Relaxed structures from a DFT study of Sc(N(CH3)2) adsorbed on Sc/Si-terminated ScSi(010) (axes c < a < b)

They can include metastable forms and reference structures, such as a clean host or a free molecule. Learned potentials proposed many of the starting structures, and made any amorphous part.

A slab (C2H6NSc33Si32, net moment 0.7 μB), relaxed in rev-vdW-DF2 with the first 32 atoms held:
74
Lattice="10.8048 0 0 -0.896 10.7675 0 0 0 27.5" pbc="T T F"
Sc 0.619 0.673 6
Sc 6.022 0.673 6
Sc 3.096 3.365 6
Sc 8.499 3.365 6
Sc 0.171 6.057 6
Sc 5.574 6.057 6
Sc 2.648 8.749 6
Sc 8.051 8.749 6
Si 3.321 0.673 6.562
Si 8.723 0.673 6.562
Si 0.395 3.365 6.562
Si 5.798 3.365 6.562
Si 2.873 6.057 6.562
Si 8.275 6.057 6.562
Si -0.053 8.749 6.562
Si 5.35 8.749 6.562
Si 4.559 2.019 8.182
Si 9.961 2.019 8.182
Si 1.634 4.711 8.182
Si 7.036 4.711 8.182
Si 4.111 7.403 8.182
Si 9.514 7.403 8.182
Si 1.186 10.095 8.182
Si 6.588 10.095 8.182
Sc 1.858 2.019 8.744
Sc 7.26 2.019 8.744
Sc 4.335 4.711 8.744
Sc 9.738 4.711 8.744
Sc 1.41 7.403 8.744
Sc 6.812 7.403 8.744
Sc 3.887 10.095 8.744
Sc 9.289 10.095 8.744
Sc 4.554 2.019 10.934
Sc 9.959 2.017 10.943
Sc 1.631 4.715 10.933
Sc 7.031 4.704 10.941
Sc 4.111 7.404 10.941
Sc 9.516 7.397 10.933
Sc 1.197 10.104 10.94
Sc 6.592 10.092 10.939
Si 1.853 2.021 11.49
Si 7.262 2.016 11.506
Si 4.336 4.716 11.489
Si 9.732 4.708 11.513
Si 1.41 7.41 11.507
Si 6.811 7.393 11.482
Si 3.891 10.093 11.51
Si 9.301 10.095 11.48
Si 0.174 6.06 13.141
Si 5.564 6.062 13.14
Si 8.056 8.732 13.077
Si 0.618 0.682 13.153
Si 6.016 0.681 13.15
Si 3.094 3.37 13.152
Si 8.498 3.355 13.163
Si 2.652 8.753 13.166
Sc 8.717 0.625 13.635
Sc 3.314 0.682 13.585
Sc 0.402 3.36 13.579
Sc 5.787 3.369 13.574
Sc 2.875 6.057 13.576
Sc -0.086 8.767 13.631
Sc 5.396 8.77 13.642
Sc 8.267 6.067 13.727
Sc 8.094 8.588 15.671
N 8.216 6.465 15.97
H 6.11 6.309 16.203
H -0.483 6.495 16.251
H 6.997 4.799 16.551
H 9.557 4.927 16.624
C 7.035 5.906 16.644
C 9.425 6.027 16.685
H 7.038 6.131 17.731
H 9.378 6.285 17.764

A slab (C2H6NSc33Si32, net moment 0.7 μB), relaxed in rev-vdW-DF2 with the first 32 atoms held:
74
Lattice="10.8048 0 0 -0.896 10.7675 0 0 0 27.5" pbc="T T F"
Sc 0.619 0.673 6
Sc 6.022 0.673 6
Sc 3.096 3.365 6
Sc 8.499 3.365 6
Sc 0.171 6.057 6
Sc 5.574 6.057 6
Sc 2.648 8.749 6
Sc 8.051 8.749 6
Si 3.321 0.673 6.562
Si 8.723 0.673 6.562
Si 0.395 3.365 6.562
Si 5.798 3.365 6.562
Si 2.873 6.057 6.562
Si 8.275 6.057 6.562
Si -0.053 8.749 6.562
Si 5.35 8.749 6.562
Si 4.559 2.019 8.182
Si 9.961 2.019 8.182
Si 1.634 4.711 8.182
Si 7.036 4.711 8.182
Si 4.111 7.403 8.182
Si 9.514 7.403 8.182
Si 1.186 10.095 8.182
Si 6.588 10.095 8.182
Sc 1.858 2.019 8.744
Sc 7.26 2.019 8.744
Sc 4.335 4.711 8.744
Sc 9.738 4.711 8.744
Sc 1.41 7.403 8.744
Sc 6.812 7.403 8.744
Sc 3.887 10.095 8.744
Sc 9.289 10.095 8.744
Sc 4.557 2.02 10.941
Sc 9.961 2.024 10.934
Sc 1.625 4.7 10.94
Sc 7.032 4.714 10.933
Sc 4.116 7.401 10.933
Sc 9.515 7.406 10.943
Sc 1.188 10.092 10.939
Sc 6.594 10.101 10.94
Si 1.859 2.016 11.51
Si 7.255 2.019 11.489
Si 4.328 4.711 11.507
Si 9.735 4.716 11.49
Si 1.41 7.391 11.48
Si 6.815 7.41 11.513
Si 3.897 10.097 11.482
Si 9.292 10.094 11.506
Si 6.016 0.684 13.14
Si 5.57 6.055 13.141
Si 2.665 8.745 13.076
Si 0.61 0.678 13.15
Si 3.092 3.361 13.166
Si 8.493 3.368 13.152
Si 0.162 6.058 13.154
Si 8.06 8.751 13.163
Sc 3.303 0.626 13.641
Sc 8.717 0.684 13.574
Sc 0.385 3.371 13.585
Sc 5.797 3.363 13.576
Sc 2.851 6.089 13.632
Sc 8.28 6.051 13.579
Sc -0.006 8.759 13.635
Sc 5.338 8.757 13.728
Sc 2.808 8.714 15.671
N 4.933 8.781 15.969
H 5.768 0.124 16.205
H 5.117 6.683 16.247
H 6.595 7.604 16.636
C 5.366 10.012 16.648
H 6.463 10.164 16.559
C 5.487 7.622 16.688
H 5.138 9.985 17.734
H 5.215 7.639 17.764

A slab (C2H6NSc33Si32, net moment 0.7 μB), relaxed in rev-vdW-DF2 with the first 32 atoms held:
74
Lattice="10.8048 0 0 -0.896 10.7675 0 0 0 27.5" pbc="T T F"
Sc 0.619 0.673 6
Sc 6.022 0.673 6
Sc 3.096 3.365 6
Sc 8.499 3.365 6
Sc 0.171 6.057 6
Sc 5.574 6.057 6
Sc 2.648 8.749 6
Sc 8.051 8.749 6
Si 3.321 0.673 6.562
Si 8.723 0.673 6.562
Si 0.395 3.365 6.562
Si 5.798 3.365 6.562
Si 2.873 6.057 6.562
Si 8.275 6.057 6.562
Si -0.053 8.749 6.562
Si 5.35 8.749 6.562
Si 4.559 2.019 8.182
Si 9.961 2.019 8.182
Si 1.634 4.711 8.182
Si 7.036 4.711 8.182
Si 4.111 7.403 8.182
Si 9.514 7.403 8.182
Si 1.186 10.095 8.182
Si 6.588 10.095 8.182
Sc 1.858 2.019 8.744
Sc 7.26 2.019 8.744
Sc 4.335 4.711 8.744
Sc 9.738 4.711 8.744
Sc 1.41 7.403 8.744
Sc 6.812 7.403 8.744
Sc 3.887 10.095 8.744
Sc 9.289 10.095 8.744
Sc 4.565 2.025 10.94
Sc 9.964 2.016 10.939
Sc 1.632 4.711 10.941
Sc 7.036 4.716 10.934
Sc 4.107 7.405 10.933
Sc 9.505 7.391 10.94
Sc 1.191 10.093 10.933
Sc 6.59 10.097 10.943
Si 1.868 2.022 11.482
Si 7.263 2.018 11.506
Si 4.33 4.71 11.489
Si 9.739 4.707 11.51
Si 1.403 7.403 11.507
Si 6.81 7.408 11.49
Si 3.89 10.101 11.513
Si 9.29 10.083 11.48
Si 0.637 0.67 13.077
Si 3.091 3.375 13.14
Si 2.646 8.746 13.141
Si 6.032 0.675 13.163
Si 8.49 3.37 13.15
Si 0.167 6.053 13.166
Si 5.568 6.06 13.152
Si 8.042 8.749 13.153
Sc 8.77 0.683 13.635
Sc 0.378 3.318 13.641
Sc 5.793 3.376 13.574
Sc 2.872 6.054 13.576
Sc 8.265 6.063 13.585
Sc 5.355 8.742 13.579
Sc -0.074 8.78 13.631
Sc 3.31 0.681 13.728
Sc 0.781 0.641 15.671
N 2.907 0.701 15.97
H 2.873 2.812 16.203
H 2.17 9.368 16.249
C 3.355 1.927 16.646
H 4.455 2.063 16.557
H 3.661 10.271 16.63
C 2.553 10.303 16.687
H 3.128 1.903 17.733
H 2.286 10.325 17.764

A slab (C2H6NSc33Si32, net moment 0.7 μB), relaxed in rev-vdW-DF2 with the first 32 atoms held:
74
Lattice="10.8048 0 0 -0.896 10.7675 0 0 0 27.5" pbc="T T F"
Sc 0.619 0.673 6
Sc 6.022 0.673 6
Sc 3.096 3.365 6
Sc 8.499 3.365 6
Sc 0.171 6.057 6
Sc 5.574 6.057 6
Sc 2.648 8.749 6
Sc 8.051 8.749 6
Si 3.321 0.673 6.562
Si 8.723 0.673 6.562
Si 0.395 3.365 6.562
Si 5.798 3.365 6.562
Si 2.873 6.057 6.562
Si 8.275 6.057 6.562
Si -0.053 8.749 6.562
Si 5.35 8.749 6.562
Si 4.559 2.019 8.182
Si 9.961 2.019 8.182
Si 1.634 4.711 8.182
Si 7.036 4.711 8.182
Si 4.111 7.403 8.182
Si 9.514 7.403 8.182
Si 1.186 10.095 8.182
Si 6.588 10.095 8.182
Sc 1.858 2.019 8.744
Sc 7.26 2.019 8.744
Sc 4.335 4.711 8.744
Sc 9.738 4.711 8.744
Sc 1.41 7.403 8.744
Sc 6.812 7.403 8.744
Sc 3.887 10.095 8.744
Sc 9.289 10.095 8.744
Sc 4.554 2.02 10.933
Sc 9.96 2.016 10.943
Sc 1.638 4.708 10.933
Sc 7.045 4.722 10.94
Sc 4.113 7.402 10.941
Sc 9.514 7.397 10.934
Sc 1.18 10.088 10.94
Sc 6.586 10.097 10.939
Si 1.856 2.012 11.514
Si 7.26 2.03 11.479
Si 4.343 4.71 11.507
Si 9.74 4.706 11.49
Si 1.416 7.403 11.489
Si 6.811 7.406 11.51
Si 3.878 10.092 11.482
Si 9.287 10.095 11.506
Si 6.005 0.676 13.076
Si 3.1 3.367 13.142
Si 2.655 8.738 13.14
Si 0.61 0.67 13.163
Si 8.508 3.364 13.153
Si 0.177 6.053 13.152
Si 5.578 6.06 13.166
Si 8.06 8.743 13.15
Sc 8.676 0.662 13.635
Sc 5.819 3.333 13.632
Sc 0.391 3.371 13.579
Sc 2.873 6.059 13.576
Sc 8.285 6.051 13.585
Sc -0.047 8.738 13.574
Sc 5.368 8.795 13.641
Sc 3.332 0.664 13.728
Sc 5.863 0.706 15.671
N 3.738 0.64 15.969
H 3.558 2.738 16.247
H 2.9 9.297 16.205
H 2.079 1.82 16.639
H 1.311 10.027 16.56
C 2.409 10.177 16.648
C 3.187 1.8 16.688
H 2.638 10.204 17.734
H 3.46 1.782 17.764
